Computed values

Formula, System, Method, Atomic spin population (Voronoi partitioning) [electrons]
baddeleyite-type hafnium oxide, "hafnium-site technetium, charge +1, spin 1, about C1 symmetry, nucleus: Tc with 7 O at 1.93 to 2.15 Å, part of the defect and with the most spin", DD-PBE0 on HSE06 geometries, 1.596